Formula, Symmetry, Theory, Formation energy per atom [eV per atom], observed
defect spinel Zn₂Ti₃O₈, -, HSE06 hybrid DFT, -2.7, -
Sr₁₂CoMo₁₁O₄₈, C2, r²SCAN+U, -2.6, -
Ti2IrAg2, I4/mmm, r2SCAN meta-GGA, -0.4, -
zinc-blende GeSi, F-43m, HSE06 hybrid DFT, 0.0, -
Bi₂MgO₆, P321, r2SCAN meta-GGA, -1.3, -
B82 Ni₂In, -, r2SCAN meta-GGA, 0.0, -
AcTe₃, Cmcm, r²SCAN+rVV10, -1.3, -
Zr₂₈Ti₈In₉Pb₄C₂₀Bi₇Te, Cm, r2SCAN meta-GGA, -0.8, -
Sr₈ZnIn₁₄GeSe₁₆S₁₆, Pm, HSEsol, -1.2, -
La2Mg16Al, R3m, r2SCAN meta-GGA, -0.1, -
Zn₁₂TiS₁₃, R3, HSE06 hybrid DFT, -1.0, -
Ca₈Mn₁₅BeP₁₆, P3m1, r2SCAN meta-GGA, -1.0, -
Na₂CuV₂O₈, P2₁, r²SCAN+U, -1.8, -
Au₂MoO₄, P4/nbm, r2SCAN meta-GGA, -1.1, -
ZrSiAs, P4/nmm, r2SCAN meta-GGA, -0.8, -
Ga₄Al₂SbAs₅, P3m1, r²SCAN+rVV10, -0.4, -
V₂O₅, P4₁22, r²SCAN+U, -2.3, V2O5 (Pmmn): formation enthalpy -373 kcal/mol (298 K)
In7As5Te3, P3m1, r²SCAN+rVV10, -0.4, -
NiAl₂GeO₆, Pna2₁, r²SCAN+U, -2.5, -
Ca5YGe3, Imm2, r2SCAN meta-GGA, -0.7, -
CsLi₂Bi, Pmmn, r²SCAN+rVV10, -0.6, -
Sc2OsSi2, Pbam, r2SCAN meta-GGA, -0.9, -
ScPdSi, Pnma, r2SCAN meta-GGA, -1.0, -
AuPO3, P21/c, r2SCAN meta-GGA, -1.5, -